* MgO, titanium–vacancy complex (Ti_Mg–V_O), charge +1, spin 1/2, about C2v symmetry, nucleus: Ti with 5 O at 2.01 to 2.13 Å, part of the defect and with the most spin: HSE06 (remark: transition-metal guests' couplings missed their lab check; much of the isotropic part may be the PAW potential's error; the orbital term is left out, and may be large) principal value of A(⁴⁷Ti) with the smallest magnitude 13.3 MHz, principal value of A(⁴⁷Ti) with the second-largest magnitude 16.1 MHz, principal value of A(⁴⁷Ti) with the largest magnitude 65.0 MHz, core-polarization (CP) term of the ⁴⁷Ti contact hyperfine interaction 57.7 MHz